First-principles data

Calculations on a vanadium interstitial defect in silicon (charge 0, spin 5/2, about Td symmetry, nucleus: Si with 4 Si at 2.35 to 2.36 Å, 8.18 Å from the atom with the most spin, mean of 12 alike) with HSE06 (remark: the ground state is unsure; the isotropic part lacks core polarization) yield an eigenvalue of A(²⁹Si) closest to zero of -1.14 MHz, a ²⁹Si principal hyperfine coupling constant (intermediate in magnitude) of -1.16 MHz and a largest-magnitude principal value of the ²⁹Si hyperfine tensor of -1.40 MHz.